Relaxed structures from a DFT study of interstitial As in Zn4SeS3 (P-43m)

They can include metastable forms and reference structures, such as a clean host or a free molecule. Learned potentials proposed many of the starting structures, and made any amorphous part.

A periodic cell (AsS18Se6Zn24, charge -2, atomic moments summing to 0.5 μB), relaxed in r2SCAN with forces of up to 0.10 eV/Å left:
49
Lattice="-5.4591 -5.4591 5.4591 -5.4591 5.4591 5.4591 -5.4591 0 -10.9182" pbc="T T T"
Zn -6.825 1.275 -6.761
Zn -9.483 3.978 -6.764
S -7.879 -2.228 -6.008
Se -10.934 0.04 -5.397
S -8.115 2.662 -5.402
Se -10.922 5.278 -5.382
Se -5.479 -0.067 -5.25
Zn -10.073 -3.336 -4.731
Zn -12.323 -1.393 -3.976
Zn -9.439 1.375 -4.019
S -8.103 -4.037 -3.856
Zn -7.003 -1.749 -3.889
Zn -12.292 3.985 -3.913
S -8.166 -0.078 -2.679
S -10.861 2.603 -2.686
S -5.303 2.582 -2.665
S -11.055 -2.694 -2.569
S -13.637 -0.022 -2.597
S -2.59 0.001 -2.649
Zn -9.518 -1.463 -1.367
Zn -6.847 1.363 -1.375
Zn -3.938 -1.351 -1.336
Zn -12.3 1.333 -1.255
Zn -9.662 4.046 -1.308
S -8.129 -2.753 0.037
Se -5.431 -0.01 0.033
Se -10.83 -0.063 0.086
S -8.159 2.689 0.056
Zn -9.39 -4.169 1.41
Zn -6.877 -1.389 1.407
Zn -4.04 1.454 1.361
Zn -12.182 -1.547 1.503
Zn -9.472 1.375 1.47
Zn -6.83 4.014 1.457
S -5.478 -2.724 2.683
S -2.735 0.093 2.656
S -8.139 -0.011 2.804
S -5.429 2.684 2.775
S -10.74 2.714 2.887
As -13.373 -0.238 3.07
Zn -4.199 -1.267 3.941
Zn -9.486 -1.43 4.083
Zn -6.85 1.438 4.142
Zn -6.676 -4.028 4.224
Zn -12.097 1.367 4.271
S -8.147 -2.706 5.478
Se -10.744 -0.087 5.645
S -8.176 2.721 5.559
Zn -9.435 1.388 6.988

A periodic cell (AsS18Se6Zn24, charge +2, atomic moments summing to 0.6 μB), relaxed in r2SCAN with forces of up to 0.28 eV/Å left:
49
Lattice="-5.4591 -5.4591 5.4591 -5.4591 5.4591 5.4591 -5.4591 0 -10.9182" pbc="T T T"
Zn -6.811 -1.369 -9.454
S -8.159 0.042 -8.213
Zn -6.854 1.411 -6.903
Zn -9.525 4.079 -6.809
S -8.186 -2.583 -5.551
Se -5.383 0.041 -5.522
S -8.184 2.702 -5.453
Se -10.891 -5.44 -5.404
Se -10.91 0.028 -5.436
Zn -9.744 -3.734 -4.225
Zn -6.819 -1.315 -4.113
Zn -9.494 1.376 -4.037
S -5.242 -2.485 -2.77
S -10.987 -2.603 -2.692
S -8.155 -0.008 -2.735
S -2.565 0.005 -2.719
S -5.291 2.489 -2.736
S -10.934 2.651 -2.698
Zn -6.729 -3.401 -1.358
Zn -9.527 -1.313 -1.398
Zn -6.803 1.28 -1.374
Zn -12.401 1.367 -1.354
Zn -3.911 -1.261 -1.337
Zn -9.773 3.619 -1.006
Se -10.94 0.003 0.04
S -8.21 -2.575 0.096
Se -5.394 -0.006 0.069
S -8.167 2.458 0.172
Zn -12 -1.765 1.223
Zn -9.328 -4.195 1.351
Zn -4.027 1.442 1.419
Zn -6.847 -1.3 1.485
Zn -6.878 3.932 1.458
Zn -9.574 1.265 1.584
S -13.327 0.943 2.362
S -5.466 -2.687 2.754
S -5.413 2.74 2.763
S -8.186 -0.016 2.871
As -13.089 -0.85 3.476
Zn -9.489 -1.514 4.037
Zn -4.067 -1.273 4.017
Zn -6.805 -4.033 4.112
Zn -6.814 1.424 4.094
Se -11.342 -0.185 5.054
S -8.169 -2.716 5.486
S -8.136 2.761 5.48
Zn -6.893 -1.326 6.842
Zn -9.326 1.667 7.064
S -8.255 0.007 8.185

A periodic cell (AsS18Se6Zn24, charge +3), relaxed in r2SCAN with forces of up to 0.11 eV/Å left:
49
Lattice="-5.4591 -5.4591 5.4591 -5.4591 5.4591 5.4591 -5.4591 0 -10.9182" pbc="T T T"
Se -5.48 -0.02 -10.851
S -8.108 -0.136 -8.028
Zn -9.519 -1.482 -6.74
Zn -6.853 1.363 -6.726
S -8.19 -2.798 -5.382
Se -10.957 -0.068 -5.417
S -8.196 2.676 -5.354
Se -5.444 -0.019 -5.342
Zn -9.546 -4.081 -4.007
Zn -6.843 -1.48 -4.041
Zn -9.587 1.368 -4.022
Zn -12.274 3.998 -4.003
Zn -12.312 -1.348 -3.904
S -8.327 -0.18 -2.768
S -11.008 -2.818 -2.694
S -5.458 -2.751 -2.666
S -2.693 -0.03 -2.682
S -10.92 2.673 -2.655
S -13.653 -0.008 -2.628
Zn -6.888 -4.071 -1.394
Zn -9.637 -1.536 -1.364
Zn -3.967 -1.499 -1.43
Zn -9.593 4.08 -1.394
Zn -14.929 -1.382 -1.265
Zn -12.307 1.371 -1.307
Zn -7.427 0.933 -1.116
As -5.229 2.565 -0.385
S -8.164 -2.736 0.031
Se -5.398 -0.024 -0.018
S -8.198 2.752 0.023
Se -10.91 -0.069 0.078
Zn -9.414 -4.126 1.411
Zn -12.436 -1.346 1.434
Zn -9.595 1.431 1.416
Zn -6.866 -1.495 1.479
Zn -6.833 4.073 1.519
Zn -3.983 1.22 1.759
S -7.98 0.205 2.602
S -5.448 -2.752 2.77
S -10.719 -2.631 2.795
S -13.684 -0.005 2.803
S -5.379 2.743 2.799
Zn -9.272 -0.98 3.911
Zn -6.808 -4.117 4.079
Zn -6.773 1.464 4.175
S -8.274 -2.755 5.438
Se -10.869 0.014 5.477
S -8.181 2.713 5.521
Zn -9.454 1.395 6.96

A periodic cell (AsS18Se6Zn24, charge +2, atomic moments summing to 0.6 μB), relaxed in r2SCAN with forces of up to 0.12 eV/Å left:
49
Lattice="-5.4591 -5.4591 5.4591 -5.4591 5.4591 5.4591 -5.4591 0 -10.9182" pbc="T T T"
Se -5.49 0.022 -10.877
Zn -9.438 -1.381 -6.913
Zn -6.899 1.358 -6.82
S -8.103 -2.735 -5.491
Se -5.437 -0.002 -5.487
S -8.23 2.726 -5.512
Se -10.936 0.027 -5.393
As -11.143 -2.383 -4.638
Zn -9.212 -4.283 -4.102
Zn -6.799 -1.397 -4.063
Zn -9.457 1.45 -3.991
S -8.144 0.006 -2.767
S -5.512 2.666 -2.812
S -10.902 2.755 -2.754
S -2.756 -0.04 -2.735
S -10.611 -2.882 -2.544
Zn -6.832 -4.046 -1.381
Zn -4.092 -1.401 -1.392
Zn -12.223 1.408 -1.439
Zn -6.862 1.405 -1.398
Zn -9.504 4.041 -1.393
Zn -9.335 -1.292 -1.3
S -8.152 -2.75 0.039
Se -10.917 -0.024 -0.033
Se -5.517 -0.037 -0.005
S -8.2 2.706 -0.007
Zn -12.299 -1.467 1.322
Zn -9.502 -4.082 1.389
Zn -6.9 -1.379 1.427
Zn -1.42 -1.41 1.412
Zn -4.202 1.347 1.43
Zn -9.56 1.417 1.372
Zn -6.899 4.028 1.396
S -8.26 0.004 2.719
S -2.731 0.045 2.697
S -10.92 2.722 2.734
S -5.529 -2.657 2.809
S -13.514 -0.117 2.774
S -5.527 2.696 2.777
Zn -9.742 -1.332 3.895
Zn -6.929 -4.095 4.014
Zn -7.031 1.443 4.024
Zn -4.154 4.039 4.075
S -8.522 -2.794 5.283
Se -10.946 0.002 5.506
S -8.236 2.74 5.501
Zn -7.771 -1.045 6.515
Zn -9.672 1.526 6.877
S -8.359 0.13 8.275

A periodic cell (AsS18Se6Zn24, charge +2, atomic moments summing to 0.6 μB), relaxed in r2SCAN with forces of up to 0.15 eV/Å left:
49
Lattice="-5.4591 -5.4591 5.4591 -5.4591 5.4591 5.4591 -5.4591 0 -10.9182" pbc="T T T"
Zn -6.476 1.06 -7.579
As -7.976 0.82 -5.577
Se -10.889 -5.428 -5.47
S -8.186 -2.637 -5.442
Se -5.46 0.114 -5.4
S -8.375 2.947 -5.133
Zn -9.455 -4.029 -4.106
Zn -6.884 -1.415 -3.923
Zn -9.777 1.351 -3.673
S -10.826 -2.626 -2.805
S -5.465 -2.71 -2.689
S -13.622 0.016 -2.731
S -2.735 0.008 -2.701
S -8.232 0.001 -2.558
S -5.463 2.746 -2.638
S -11.06 2.824 -2.595
Zn -4.072 -1.366 -1.378
Zn -9.489 4.066 -1.398
Zn -6.844 -4.013 -1.329
Zn -12.395 1.397 -1.316
Zn -6.875 1.453 -1.304
Zn -9.532 -1.422 -1.229
Se -5.475 0.016 0.007
S -8.236 2.782 0.048
S -8.176 -2.724 0.074
Se -10.964 0.02 0.054
Zn -4.084 1.466 1.313
Zn -6.848 -1.361 1.426
Zn -9.54 1.421 1.434
Zn -6.862 4.103 1.417
Zn -9.469 -3.964 1.526
Zn -12.235 -1.285 1.611
S -2.766 -0.124 2.466
S -5.463 -2.731 2.718
S -8.201 0.008 2.721
S -5.438 2.743 2.71
S -13.677 0.086 2.805
Zn -4.095 -1.428 4.005
Zn -6.878 1.424 3.977
Zn -6.859 -4.044 4.052
Zn -9.501 -1.352 4.093
S -8.154 -2.692 5.447
Se -5.445 0.085 5.437
S -8.213 2.676 5.391
Se -10.92 0.012 5.479
Zn -6.828 3.95 6.668
Zn -6.873 -1.358 6.824
Zn -9.519 1.402 6.857
Zn -9.556 -1.344 9.442

A periodic cell (AsS18Se6Zn24, charge +1), relaxed in r2SCAN with forces of up to 0.23 eV/Å left:
49
Lattice="-5.4591 -5.4591 5.4591 -5.4591 5.4591 5.4591 -5.4591 0 -10.9182" pbc="T T T"
Zn -6.951 0.237 -6.951
S -8.24 -2.773 -5.449
Se -5.294 -0.415 -5.29
S -8.284 3.087 -5.347
Zn -9.476 1.405 -4.13
Zn -9.585 -4.053 -4.024
Zn -6.922 -1.576 -3.943
S -10.794 -2.373 -2.843
S -2.793 0 -2.768
S -8.075 0.099 -2.811
S -10.896 2.688 -2.787
Zn -9.397 3.889 -1.461
Zn -4.061 -1.418 -1.426
Zn -9.366 -1.162 -1.381
Zn -12.326 1.425 -1.414
Zn -6.746 1.41 -1.411
Zn -6.879 -4.056 -1.297
As -11.716 -3.159 -0.818
S -8.214 -2.672 -0.014
Se -5.439 -0.03 -0.014
Se -0.081 0.04 0.033
Se -10.902 0.108 0.003
S -8.1 2.657 0.001
Zn -9.583 -4.006 1.334
Zn -6.86 -1.397 1.393
Zn -9.493 1.438 1.422
Zn -4.089 1.42 1.37
Zn -6.877 4.064 1.412
Zn -12.281 -1.164 1.543
S -2.959 -0.367 2.498
S -5.572 -2.833 2.697
S -10.913 -2.668 2.713
S -8.182 -0.012 2.701
S -5.436 2.749 2.721
S -13.724 0.086 2.825
S -10.931 2.645 2.809
Zn -6.838 1.375 3.972
Zn -6.969 -4.102 4.054
Zn -4.216 -1.588 4.058
Zn -9.503 -1.373 4.051
Se -5.414 0.029 5.382
S -8.206 2.634 5.352
S -8.202 -2.714 5.47
Se -10.933 -0.035 5.466
Zn -6.845 3.884 6.705
Zn -6.935 -1.258 6.758
Zn -9.561 1.414 6.809
S -8.208 0.073 8.157
Zn -9.614 -1.242 9.442

A periodic cell (AsS18Se6Zn24, charge +1), relaxed in r2SCAN with forces of up to 0.15 eV/Å left:
49
Lattice="-5.4591 -5.4591 5.4591 -5.4591 5.4591 5.4591 -5.4591 0 -10.9182" pbc="T T T"
S -8.196 -0.089 -8.095
Zn -9.535 -1.444 -6.757
Zn -6.865 1.353 -6.82
Se -5.487 -0.119 -5.503
S -8.209 -2.789 -5.416
S -8.146 2.661 -5.374
Se -10.856 5.33 -5.399
Zn -6.9 -1.429 -4.053
Zn -4.021 1.174 -4.138
Zn -9.534 -4.103 -4.034
Zn -9.546 1.345 -4.027
Zn -12.311 4.024 -3.98
S -10.973 -2.789 -2.73
S -5.502 -2.733 -2.717
S -2.702 -0.178 -2.743
S -8.259 -0.094 -2.72
S -13.63 -0.021 -2.711
S -5.575 2.379 -2.744
S -10.931 2.654 -2.7
Zn -9.533 4.041 -1.479
Zn -6.975 -3.964 -1.392
Zn -4.072 -1.461 -1.373
Zn -9.622 -1.435 -1.4
Zn -14.852 -1.432 -1.333
Zn -6.984 1.193 -1.286
Zn -12.32 1.36 -1.345
S -8.172 2.766 -0.096
S -8.31 -2.725 0.032
Se -5.504 -0.139 0.052
Se -10.932 -0.038 0.067
Zn -9.591 1.565 1.269
Zn -6.812 3.913 1.386
Zn -6.954 -1.484 1.494
Zn -12.305 -1.435 1.478
Zn -4.162 1.185 1.531
S -7.968 0.462 2.523
S -5.322 2.766 2.743
S -13.629 -0.006 2.751
S -5.498 -2.738 2.852
As -8.985 -2.374 3.554
Zn -6.766 -4.302 4.044
Zn -9.503 -0.182 4.052
Zn -6.717 1.575 4.147
Se -5.515 -0.029 5.484
S -8.191 2.73 5.527
S -8.153 -3.08 5.596
Se -11.082 0.235 5.648
Zn -6.897 -1.443 6.874
Zn -9.495 1.48 7.01

A periodic cell (AsS18Se6Zn24, atomic moments summing to 0.6 μB), relaxed in r2SCAN with forces of up to 0.16 eV/Å left:
49
Lattice="-5.4591 -5.4591 5.4591 -5.4591 5.4591 5.4591 -5.4591 0 -10.9182" pbc="T T T"
Zn -6.804 -1.36 -9.482
Zn -6.943 1.438 -6.726
S -8.538 -3.064 -6.553
Se -10.823 -0.025 -5.453
Se -10.878 -5.404 -5.403
Se -5.417 0.072 -5.411
S -8.201 2.801 -5.378
As -8.195 -2.618 -4.485
Zn -9.438 1.399 -4.03
Zn -6.573 -1.104 -3.729
Zn -9.697 -4.231 -3.642
S -2.704 0.041 -2.674
S -10.801 2.777 -2.746
S -11.05 -2.682 -2.552
S -5.349 -2.665 -2.512
S -8.162 0.152 -2.536
Zn -12.132 1.244 -1.701
Zn -14.928 -1.325 -1.366
Zn -6.859 -4.018 -1.315
Zn -9.584 -1.304 -1.344
Zn -6.814 1.542 -1.274
Zn -3.944 -1.328 -1.239
Zn -9.505 3.987 -1.231
S -8.25 -2.668 -0.02
Se -10.971 0.107 0.08
Se -5.427 0.084 0.053
S -8.171 2.748 0.171
Zn -6.965 -1.293 1.31
Zn -4.039 1.532 1.399
Zn -9.474 -3.999 1.453
Zn -12.329 -1.346 1.47
Zn -9.543 1.459 1.523
Zn -6.826 4.106 1.495
S -5.612 -2.677 2.54
S -2.677 0.141 2.67
S -10.899 -2.68 2.756
S -8.177 0.054 2.776
S -5.429 2.772 2.805
S -13.63 -0.098 2.944
Zn -4.21 -1.197 3.699
Zn -6.784 -4.013 4.047
Zn -9.508 -1.346 4.067
Zn -6.808 1.41 4.127
S -8.17 -2.719 5.384
Se -10.915 0.003 5.495
S -8.117 2.733 5.551
Zn -6.795 -1.502 6.768
Zn -9.516 1.405 6.872
S -8.15 -0.141 8.029

A periodic cell (AsS18Se6Zn24, charge -1), relaxed in r2SCAN with forces of up to 0.29 eV/Å left:
49
Lattice="-5.4591 -5.4591 5.4591 -5.4591 5.4591 5.4591 -5.4591 0 -10.9182" pbc="T T T"
Zn -6.841 -1.327 -9.472
S -8.192 -0.006 -8.142
Zn -6.837 1.388 -6.862
S -8.184 -2.735 -5.526
Se -5.454 -0.063 -5.52
Se -10.892 -0.047 -5.454
S -8.131 2.705 -5.458
Zn -9.484 -4.055 -4.117
Zn -6.87 -1.423 -4.104
Zn -4.038 1.315 -4.108
Zn -9.478 1.368 -4.077
S -10.904 -2.785 -2.769
S -8.202 -0.067 -2.758
S -10.883 2.744 -2.807
S -2.717 -0.068 -2.749
S -5.496 2.54 -2.744
Zn -12.313 1.448 -1.512
Zn -9.483 4.116 -1.547
Zn -9.508 -1.466 -1.414
Zn -4.055 -1.437 -1.414
Zn -6.9 1.296 -1.384
Zn -14.759 -1.257 -1.348
S -8.191 -2.968 -0.21
Se -10.986 0.005 -0.173
S -8.213 2.795 -0.195
Se -5.474 -0.091 0.015
Se -16.344 -0.005 -0.012
Zn -6.852 -1.701 1.268
Zn -9.591 1.473 1.25
Zn -12.182 -1.47 1.361
Zn -6.871 3.919 1.425
Zn -4.129 1.338 1.477
As -8.692 -0.672 2.301
S -7.553 1.217 2.484
S -13.59 -0.044 2.561
S -5.414 -2.842 2.712
S -10.934 2.726 2.676
S -5.184 2.938 2.793
Zn -12.244 1.254 3.913
Zn -6.864 -4.112 4.033
Zn -4.084 -1.432 4.007
Zn -9.562 -1.595 4.228
Zn -6.565 1.735 4.369
S -8.167 -2.886 5.54
Se -10.947 -0.078 5.468
S -8.191 2.819 5.581
Zn -6.846 -1.469 6.835
Zn -9.511 1.329 6.799
S -8.101 0.034 8.09

A periodic cell (AsS18Se6Zn24, atomic moments summing to 0.6 μB), relaxed in r2SCAN:
49
Lattice="-5.4591 -5.4591 5.4591 -5.4591 5.4591 5.4591 -5.4591 0 -10.9182" pbc="T T T"
Zn -9.528 -1.539 -6.775
Zn -7.203 1.186 -6.686
S -8.049 -2.796 -5.51
Se -5.433 0.005 -5.522
Se -10.935 -0.083 -5.408
S -8.359 2.662 -5.315
Zn -9.274 -4.375 -4.31
Zn -6.792 -1.413 -4.072
Zn -12.342 3.991 -4.03
Zn -9.602 1.311 -3.928
S -2.711 -0.085 -2.747
S -8.037 0.067 -2.735
S -10.929 2.715 -2.696
As -9.98 -2.938 -2.609
S -12.048 -2.404 -2.414
Zn -12.271 1.302 -1.466
Zn -4.052 -1.433 -1.406
Zn -6.769 1.451 -1.392
Zn -9.471 4.046 -1.444
Zn -9.112 -1.283 -1.18
Se -10.855 -0.07 -0.034
Se -5.441 -0.029 -0.004
S -8.178 2.702 -0.011
S -7.973 -2.794 0.157
Zn -12.227 -1.56 1.315
Zn -9.447 -4.12 1.372
Zn -4.045 1.346 1.404
Zn -9.526 1.381 1.382
Zn -6.835 3.997 1.387
Zn -6.784 -1.35 1.506
S -10.831 -2.792 2.673
S -13.477 -0.168 2.69
S -2.841 -0.161 2.734
S -8.173 0.029 2.739
S -10.906 2.698 2.729
S -5.435 2.671 2.719
S -5.489 -2.75 2.8
Zn -6.88 -4.117 4.037
Zn -9.531 -1.403 3.975
Zn -4.069 4.018 4.049
Zn -12.276 1.334 4.052
Zn -6.813 1.38 4.085
S -8.296 -2.806 5.336
Se -5.516 5.374 5.438
Se -10.893 -0.057 5.452
S -8.192 2.697 5.451
Zn -7.22 -1.269 6.639
Zn -9.623 1.471 6.83
S -8.354 0.108 8.177

A periodic cell (AsS36Se12Zn48, charge -1), relaxed in r2SCAN:
97
Lattice="5.4591 10.9182 5.4591 5.4591 5.4591 -10.9182 -5.4591 10.9182 -5.4591" pbc="T T T"
S 0.002 13.672 -13.654
S 2.757 21.845 -13.613
Zn 1.407 15.042 -12.352
Zn 4.041 12.364 -12.326
Zn 4.063 17.749 -12.303
S 2.72 13.707 -10.951
S 2.862 19.06 -10.766
Se 0.035 16.189 -10.707
Zn 3.662 9.925 -9.892
Zn 1.183 12.577 -9.627
Zn 6.856 12.299 -9.464
Zn 4.068 14.966 -9.501
Zn 1.431 17.738 -9.47
Zn 6.858 17.768 -9.512
Zn 4.111 20.468 -9.456
Zn -1.514 14.931 -9.401
S 2.458 11.289 -8.286
S 2.728 5.427 -8.153
S 0.054 8.202 -8.198
S 5.469 13.649 -8.169
S 0.029 19.091 -8.162
S 5.459 19.09 -8.179
S 2.709 21.856 -8.199
S -0.101 13.693 -8.09
S 2.761 16.34 -8.127
S 4.06 8.947 -7.987
As 5.875 7.705 -7.764
Zn 1.662 9.447 -6.966
Zn 4.018 12.297 -6.905
Zn 6.805 20.493 -6.94
Zn 4.015 23.27 -6.887
Zn -1.358 12.223 -6.827
Zn 1.404 14.96 -6.813
Zn 6.862 14.979 -6.84
Zn 4.089 17.757 -6.823
Zn 1.423 20.431 -6.849
Zn 7.014 9.487 -6.726
Zn 4.034 6.638 -6.612
S 8.109 19.12 -5.628
S -2.705 8.209 -5.48
Se 0.102 10.836 -5.499
Se 5.442 10.907 -5.478
S -2.693 13.617 -5.498
Se 5.42 21.884 -5.508
Se -0.005 5.46 -5.442
S 2.744 13.649 -5.42
S 8.19 13.648 -5.446
Se 0.002 16.367 -5.423
Se 5.503 16.385 -5.414
S 2.757 19.106 -5.445
S 2.694 8.084 -5.286
Zn -4.034 12.248 -4.198
Zn -1.334 9.519 -4.085
Zn 4.078 9.479 -4.057
Zn 1.397 12.285 -4.066
Zn 6.81 12.313 -4.089
Zn 9.518 14.999 -4.053
Zn 1.418 17.771 -4.056
Zn 4.108 20.442 -4.062
Zn -1.427 14.953 -4.042
Zn 4.066 14.992 -4.048
Zn 6.954 17.822 -4.041
Zn 1.344 6.828 -3.948
S -2.729 5.496 -2.757
S -2.663 10.887 -2.769
S -0.013 8.211 -2.692
S 2.741 10.898 -2.722
S -0.001 13.628 -2.728
S 5.443 13.64 -2.719
S 2.746 16.392 -2.712
S 0.007 19.097 -2.749
S 2.742 21.82 -2.744
S 2.685 5.453 -2.646
Zn 1.382 3.999 -1.38
Zn 4.08 6.848 -1.377
Zn 1.422 9.509 -1.381
Zn 4.042 12.306 -1.406
Zn 1.392 14.975 -1.413
Zn 6.832 14.967 -1.403
Zn -1.384 17.796 -1.391
Zn 4.106 17.802 -1.409
Zn 1.404 20.419 -1.434
Se 0.026 5.513 -0.056
S 2.725 8.156 0.017
Se 0.016 10.896 0.013
Se 5.447 10.899 -0.008
S 2.714 13.639 -0.002
S 8.154 13.646 0.012
Se 0.017 16.391 0.006
Zn 4.051 9.496 1.386
Zn 6.85 12.285 1.391
Zn 4.039 14.977 1.381
Zn 1.409 17.824 1.376
S 2.723 10.895 2.711
S 5.454 13.642 2.7
Zn 4.048 12.32 4.009
Se 5.428 10.883 5.382

A periodic cell (AsS36Se12Zn48, charge +1), relaxed in r2SCAN:
97
Lattice="5.4591 10.9182 5.4591 5.4591 5.4591 -10.9182 -5.4591 10.9182 -5.4591" pbc="T T T"
Zn 1.422 17.916 -14.888
S 0.025 13.66 -13.652
S 2.751 10.819 -13.546
Zn 1.428 15.006 -12.317
Zn 3.924 23.081 -12.284
Se 5.39 5.681 -10.896
S 2.706 8.189 -10.877
Se 0 10.924 -10.907
S 2.757 13.669 -10.941
Se 0.018 16.398 -10.937
S 2.727 19.085 -10.917
Se 5.435 21.788 -10.901
Zn 4.06 9.546 -9.526
Zn 1.446 12.33 -9.55
Zn -1.379 15.012 -9.542
Zn 4.084 14.985 -9.525
Zn 1.408 17.773 -9.503
Zn 4.039 20.389 -9.501
Zn 6.792 23.035 -9.332
S -2.578 11.309 -8.385
S 0.111 13.741 -8.255
S -0.03 8.213 -8.166
S 8.115 10.846 -8.201
S 2.734 10.929 -8.196
S 5.469 13.653 -8.191
S 2.785 16.411 -8.195
S 0.008 19.116 -8.19
S 5.464 19.084 -8.185
S 2.735 21.827 -8.187
S 5.411 8.232 -8.143
Zn 4.038 6.85 -6.854
Zn 1.414 9.544 -6.857
Zn 4.08 12.309 -6.871
Zn 1.487 15.002 -6.889
Zn 6.854 14.985 -6.87
Zn 1.393 20.447 -6.861
Zn 4.067 23.232 -6.881
Zn 6.822 9.497 -6.81
Zn -1.223 12.548 -6.824
Zn 4.081 17.788 -6.83
Zn 6.822 20.383 -6.811
As -3.325 10.506 -6.363
S 2.771 2.779 -5.523
Se 0.089 5.393 -5.464
S 2.722 8.196 -5.469
Se 0.006 10.937 -5.47
S 2.742 13.633 -5.473
S 8.193 13.642 -5.48
Se 0.004 16.331 -5.526
Se 5.458 10.93 -5.436
S -2.709 13.721 -5.447
Se 5.468 16.372 -5.447
S 2.717 19.121 -5.438
Zn 1.435 17.658 -4.16
Zn 1.411 6.865 -4.06
Zn -1.418 9.511 -4.087
Zn 4.056 9.513 -4.067
Zn 1.422 12.313 -4.053
Zn 4.081 14.933 -4.084
Zn 9.551 14.927 -4.103
Zn 4.052 20.448 -4.065
Zn 6.87 12.317 -4.049
Zn -1.372 15.007 -4.043
Zn 6.836 17.778 -4.038
S -0.186 18.812 -2.868
S -2.731 10.935 -2.759
S 8.239 16.372 -2.794
S -0.01 2.789 -2.74
S 2.744 5.465 -2.743
S 0.002 8.187 -2.747
S 2.73 10.903 -2.731
S 0.002 13.637 -2.742
S 5.466 13.631 -2.727
S 2.748 16.335 -2.748
Zn 6.91 14.972 -1.479
Zn 1.415 4.101 -1.399
Zn -1.383 6.863 -1.408
Zn 4.071 6.863 -1.419
Zn 1.398 9.496 -1.414
Zn -1.389 12.309 -1.402
Zn 4.051 12.301 -1.412
Zn 1.391 14.954 -1.41
Zn 4.169 17.641 -1.431
Zn 1.348 19.317 -1.379
Se 0.009 5.475 -0.001
S 2.735 8.179 -0.01
Se 0.014 10.91 -0.018
Se 5.449 10.912 0.016
S 2.734 13.646 -0.013
S 2.873 18.664 0.242
Zn 6.761 12.492 1.261
Zn 1.405 6.863 1.402
Zn 4.037 9.523 1.391
Zn 1.396 12.314 1.374
Zn 4.044 14.998 1.367
S 2.732 10.921 2.721
Zn 3.974 12.429 3.972

A periodic cell (AsS36Se12Zn48, charge +3), relaxed in r2SCAN:
97
Lattice="5.4591 10.9182 5.4591 5.4591 5.4591 -10.9182 -5.4591 10.9182 -5.4591" pbc="T T T"
Se 0.071 16.425 -16.251
As 1.511 17.848 -14.716
S 2.69 16.266 -13.484
Zn 4.063 23.186 -12.311
Zn 1.312 14.833 -12.175
Zn 4.115 17.801 -12.223
Se 0.022 10.915 -10.904
Se 5.462 10.896 -10.903
S 2.791 13.612 -10.914
S -2.697 13.666 -10.946
Se 0.016 16.368 -10.89
S 2.748 19.091 -10.885
Zn 4.044 9.499 -9.533
Zn 1.509 12.265 -9.543
Zn 6.868 12.318 -9.506
Zn -1.38 14.978 -9.509
Zn 4.084 14.963 -9.491
Zn 1.416 17.765 -9.495
Zn 6.862 17.767 -9.504
Zn 4.082 20.421 -9.482
Zn 6.839 23.181 -9.528
S 0.141 13.674 -8.302
S 2.776 10.882 -8.173
S 5.473 13.625 -8.181
S 2.751 16.368 -8.202
S 8.202 16.351 -8.172
S 0.015 19.107 -8.212
S 5.468 19.079 -8.174
S 2.738 21.827 -8.188
S 8.185 21.82 -8.181
S 5.468 24.525 -8.182
S 5.385 8.121 -8.028
Zn -1.128 12.305 -7.031
Zn 1.394 9.513 -6.884
Zn -4.003 12.374 -6.858
Zn 1.459 14.975 -6.86
Zn 4.061 17.743 -6.865
Zn 9.361 17.842 -6.895
Zn 1.404 20.421 -6.897
Zn 6.835 20.424 -6.872
Zn 4.059 23.186 -6.855
Zn 6.919 9.543 -6.765
Zn 4.082 12.314 -6.842
Zn 6.837 14.957 -6.849
Zn 3.945 6.754 -6.717
S -2.52 13.844 -5.888
Se 0.017 5.451 -5.454
S 2.716 8.233 -5.464
Se -0.014 10.902 -5.463
Se 5.472 10.916 -5.451
S 2.733 13.624 -5.458
S 8.209 13.642 -5.474
Se 0.016 16.38 -5.501
Se 5.453 16.356 -5.46
S 2.711 19.086 -5.481
S 8.157 19.1 -5.429
Zn 4.146 20.308 -4.184
Zn 1.367 6.945 -4.099
Zn -1.39 9.481 -4.086
Zn 1.415 12.297 -4.068
Zn 6.872 12.31 -4.05
Zn 4.049 14.958 -4.068
Zn 6.813 17.744 -4.053
Zn 1.406 17.751 -4.067
Zn 4.077 9.523 -4.048
Zn -1.322 15.035 -4.041
Zn 9.397 14.837 -3.914
S 2.77 5.583 -2.848
S -0.035 13.602 -2.757
S 2.712 21.836 -2.763
S -0.016 8.208 -2.721
S 2.722 10.902 -2.741
S 5.46 13.635 -2.741
S -2.737 16.332 -2.742
S 2.715 16.351 -2.732
S 8.171 16.37 -2.725
S -0.019 19.091 -2.729
S 5.443 19.09 -2.718
Zn 1.401 4.329 -1.558
Zn -1.383 6.839 -1.42
Zn 4.083 6.896 -1.413
Zn 1.423 9.514 -1.393
Zn 4.048 12.31 -1.441
Zn 1.38 14.946 -1.426
Zn 6.833 14.953 -1.415
Zn 4.061 17.721 -1.413
Zn 1.469 20.259 -1.448
Se 5.42 10.873 -0.05
S 2.729 8.17 0.005
Se 0.024 10.89 0.021
S 2.714 13.613 -0.023
Se -0.002 16.334 -0.008
S 2.738 19.062 0.02
Zn 6.844 12.302 1.169
Zn 3.931 15.063 1.269
Zn 4.047 9.501 1.387
S 5.465 13.633 2.695
